Calculated properties

HSE06+BSE gives Ba2ZnF6 (P-3m1, no. 164) (uniaxial [0001] strain of +1.5%) a binding energy of the lowest direct exciton of 1.708 eV and a refractive index at 589 nm with excitons of 1.655.